We ran PBE on cubic AuCo4GaS8 in F-43m, no. 216 (at p = 8 GPa) and found that its a is 9.492 Å, its density is 5.894 g cm⁻³, its mean nearest-neighbour (NN) spacing is 2.230 Å, its minimum first-shell coordination distance d_min of Au is 2.357 Å, its first-shell Au bond distance (max.) is 2.357 Å and its volumetric strain is -6.113 %.